DFT results

Sc-Hf-Ti-Ir compound Sc<sub>2</sub>HfTiIr<sub>4</sub> [Pm], (001) surface plane; PET-MAD, on structures that it relaxed and DFT didn't (remark: on the first side of (001), C next to Hf, Ir and Sc, O to Ir and Sc); energy of CO's fragments side by side by a learned potential, which relaxed the structures -2.24 eV